compound & space group & system & method & remark & result \\
\hline
the reaction AlCl* → Al* + Cl* on Ir(111) & - & - & harmonic transition-state theory on rev-vdW-DF2 & this method missed its lab check on barriers & log10(k$_{f}$/s⁻¹) at 200 °C -1.1; log10(k$_{f}$/s⁻¹) at 300 °C 1.2; log10(k$_{f}$/s⁻¹) at 400 °C 2.9; log10(k$_{rev}$/s⁻¹) at 300 °C, per site at unit coverages 10.5; log10 of the reaction probability per gas-surface collision at 300 °C 0.0 \\
polar orthorhombic (space group No. 29) HfO$_{2}$ co-substituted with Gd (6.25% of cation sites) and Ce (3.12% of cation sites) plus compensating O-site vacancies (1.56% of O sites) & - & stress-free, one quasi-random Hf29Gd2CeO63 cell & r2SCAN+rVV10 & - & cell volume divided by the number of cation sites 33.79 Å3; mean polar shift of the anions from ideal fluorite positions 0.264 angstrom \\
CoH(PF$_{3}$)$_{4}$* dissociation to Co(PF$_{3}$)$_{4}$* + H* on the CoSi(100) surface exposing both Co and Si & - & - & optB88-vdW//rev-vdW-DF2 & the same calculation in rev-vdW-DF2 missed its lab check; no saddle was found on the path & ΔE$_{max}$ of the proposed path vs. adsorbed reactant 0.26 eV; apparent activation energy along the proposed path, relative to the reactant in the gas phase -0.69 eV \\
initially bare Cu(111), after adsorbing 6.1 O per nm² & - & removal of one surface atom as CuO(g), 0.66 nm² cell & r2SCAN+rVV10 & not checked against measurements; an upper bound & energy of removal at the most favourable site found, using surface ligands where any are needed 5.99 eV \\
otherwise adsorbate-free GaAs(110) surface & - & reaction Ga(CH3)2* → GaCH3* + CH3* (decomposition of an adsorbed fragment; the group's CH3 moves to a surface Ga atom that is bonded to its site, and its Ga atom bonds to a surface As atom that is two bonds from its site) at two bonded surface atoms (Ga-CH3 and As-Ga(CH3)2), 1.35 nm² cell & RPBE//r2SCAN+rVV10 & not checked against measurements & net energy change on reaction, ΔE 0.22 eV \\
ZnEt2 adsorbed on hydroxylated monoclinic HfO2(-111), with 2.3 terminal OH, 2.3 bridging OH and 2.3 H2O per nm² & - & coverage 0.76 per nm², intact & HSE06-D3//r2SCAN+rVV10 & not checked against measurements & adsorption energy E$_{ads}$ (negative = exothermic) -1.06 eV \\
amorphous SiO2 with 4.1 OH per nm² & - & dicarbonyl(cyclopentadienyl)(ethyl)ruthenium adsorbed on a full inhibitor layer of (dimethylamino)trimethylsilane (bound by SiMe3(NMe2) + H* → SiC3H9* + C2H7N; 2.8 per nm²), less one molecule per cell,, 1.45 nm² cell & transition-state theory on ωB97M-V//r2SCAN+rVV10 & not checked against measurements; one patch of a glass that a learned potential made; the slab has a lower form; with estimated vibrations & Arrhenius E$_{des}$ for intact molecular desorption at 250 °C 0.66 eV; log10(k$_{des}$/s⁻¹) for molecular desorption at 150 °C 10.1; log10(k$_{des}$/s⁻¹) for molecular desorption at 250 °C 11.6; log10(k$_{des}$/s⁻¹) for molecular desorption at 350 °C 12.6 \\
gas-phase ion-pair formation e⁻ + GaMe2(OSiH3) → GaMe2⁺ + SiH3O⁻ + e⁻ & - & - & PBE0-D3(BJ)//ωB97X-D3(BJ) & not checked against measurements & thermochemical threshold at 0 K 7.58 eV \\
gaseous AlBrI2 & - & name: bromodiiodoaluminium & r2SCAN-D4//ωB97X-D3(BJ) & this method's mean absolute error is over its lab check's limit & IE_v 9.28 eV \\
neutral Be atom interacting with a neutral Ca atom in vacuum & - & lowest electronic state found, head-on collision, by centre-of-mass energy & scalar-relativistic ωB97M-V & not checked against measurements & distance of closest approach at 1 eV 2.435 angstrom; distance of closest approach at 3 eV 1.908 angstrom; distance of closest approach at 10 eV 1.306 angstrom; distance of closest approach at 30 eV 0.987 angstrom; distance of closest approach at 100 eV 0.704 angstrom; distance of closest approach at 300 eV 0.4607 angstrom \\
gaseous WF5(OtBu)⁻ & - & doublet, anion of: (tert-butoxo)pentafluorotungsten & ωB97X-D3(BJ) & - & q$_{Hirshfeld}$(W) 0.68 e; min. signed Hirshfeld charge on one F atom -0.31 e; highest net charge on an individual fluorine atom from Hirshfeld population analysis -0.26 e; Hirshfeld partial charge of the tert-butoxo ligand -0.21 e; Hirshfeld spin population ρ$_{spin}$(W) 0.79; lowest Hirshfeld spin population (N$_{α}$ − N$_{β}$) on one F atom 0.00 \\
Ga-Zn-O in the amorphous phase (Ga:Zn at. ratio 1:2) & - & O atom (bonded to 4 Zn at 1.92 to 2.05 Å), defect-free, quenched sample 1 & HSE06 on r2SCAN geometries & such values missed their lab check; a learned potential made the glass; the sign means little, as η is near 1 & ¹⁷O QCC (C_Q) 2.07 MHz \\
adsorbate-free NiO(100) & - & reaction Ni(hfac)* + Hhfac(g) → Ni(hfac)2* + H* (on O) at a top Ni atom (originally bonded to 5 O), 1.38 nm² cell & rev-vdW-DF2//r2SCAN+rVV10 & not checked against measurements; crowded by its periodic images & reaction energy of ligand uptake -1.43 eV \\
amorphous Al$_{2}$O$_{3}$ surface bearing 7.2 OH groups per nm² & - & reaction OH* + AcOH → OAc* + H2O (AcOH = acetic acid), 1.11 nm² cell, gas at 10 Pa & transition-state theory on rev-vdW-DF2//r2SCAN+rVV10 & this method missed its lab check on sticking probabilities; one patch of a glass that a learned potential made; the slab has a lower form; with estimated vibrations & log10 of the reverse rate constant in s⁻¹ at 250 °C 11.9; log10 of the reaction probability per surface collision at 250 °C 0.0 \\
F_i defect in amorphous In-Zn oxide, cation ratio In:Zn = 1:1 & - & at a site where it rests at charge -1 as a fluoride ion, with F bonded to In at 2.15 Å, Zn at 2.22 Å, Fermi level at the conduction band minimum, against ½F2 & HSE06 & a learned potential made the glass; not checked against measurements; one site in one model & formation energy in charge state -1 -2.82 eV \\
TiCl$_{4}$ adsorbed on Mo(110)-(2×1)-O with 0.5 ML O in threefold hollows & - & coverage 0.89 per nm², intact & rev-vdW-DF2 & not checked against measurements; partly dissociated, with a bond stretched by over 18%; at best metastable, as a reacted form is lower in r2SCAN+rVV10 & adsorption energy E$_{ads}$ (negative = exothermic) -1.75 eV \\
amorphous InGaZnO4 of low density (4.75 g/cm³) & - & In atom (bonded to 5 O; to 6 O without the defect; 2.61 Å from the defect) at an O vacancy holding one H (charge +1; as H on metal; the missing O was bonded to 2 In, 1 Ga and 1 Zn; nearest metals Zn at 2.1 Å, Ga at 2.2 Å, In at 2.6 Å, In at 2.7 Å and Ga at 3.3 Å) & r2SCAN & such values missed their lab check, which had only other elements; a learned potential made the glass; the sign means little, as η is near 1 & ¹¹⁵In quadrupole coupling C_Q (eQV_zz/h) 219 MHz; EFG asymmetry parameter η 0.97 \\
m-zirconium dioxide & - & Ca atom occupying a Zr lattice site, in its lowest form at each charge & r2SCAN & not checked against measurements & lowest eigenvalue of the elastic dipole tensor in charge state -2, with the Fermi level at the VBM (positive for lattice expansion) 5.4 eV; intermediate principal double-force moment of the defect (elastic dipole, positive = expansive), charge -2, Fermi level at the top of the valence band 8.8 eV; P$_{1}$ in the -2 charge state for E$_{F}$ = E$_{v}$ (elastic dipole principal values ordered P$_{1}$ ≥ P$_{2}$ ≥ P$_{3}$, positive for dilatation of the crystal) 16.4 eV \\
ZrRu$_{3}$C & Pm$\bar{3}$m & r2SCAN structure & r2SCAN+SOC & - & ρλ at constant λ 16.5 ×10⁻¹⁶ Ω m² \\
amorphous Si$_{3}$N$_{4}$ film surface with NH$_{2}$ and NH site densities of 4.3 and 4.3 nm⁻², respectively & - & reaction N-H* + HfI4 → N-HfI3* + HI at a full inhibitor layer of acetic acid (bound by AcOH + NH2* → C2H3O2* + NH3; 4.3 per nm²), 1.16 nm² cell & HSE06-D3(BJ)//r2SCAN+rVV10 & not checked against measurements; its edge-sharing tetrahedra may be unusually reactive; one patch of a glass that a learned potential made; the slab has a lower form & apparent barrier (transition state vs. separated reactants) 0.08 eV; activation energy from the adsorbed state 1.68 eV; ΔE$_{TS}$, inhibited minus uninhibited surface, each at its best site 1.90 eV; energy change of reaction from isolated reactants to adsorbed products -0.44 eV; net reaction energy with reactants and products at infinite separation -0.35 eV \\
Se adsorbed on free-standing monolayer 1T-SnSe$_{2}$ & - & - & r2SCAN+rVV10 & - & favored charge state with the Fermi energy at the gap centre 0.00 e \\
amorphous In-Ga-Zn-O (In:Ga:Zn = 3:1:2) & - & O atom (bonded to 1 In and 2 Ga at 1.85 to 2.22 Å), defect-free, quenched sample 1 & LAK on r2SCAN geometries & such values missed their lab check; a learned potential made the glass & ¹⁷O QCC (C_Q) 5.78 MHz \\
In-Ga-O in the amorphous phase (In:Ga at. ratio 1:1) & - & O atom (bonded to 1 In and 3 Ga; 3.47 Å from the defect) at interstitial H (charge -1; as H on metal; nearest metals Ga at 1.6 Å, In at 1.8 Å, Ga at 3.3 Å, In at 3.3 Å and In at 3.5 Å) & HSE06 on r2SCAN geometries & such values missed their lab check; a learned potential made the glass; usually not the lowest form at this charge; includes a lasting rearrangement of the glass & ¹⁷O QCC (C_Q) 1.95 MHz \\
the gas-phase dissociation BOCl2 → BOCl + Cl & - & - & PBE0-D3(BJ)//ωB97X-D3(BJ) & not checked against measurements & bond cleavage energy at 0 K 1.30 eV \\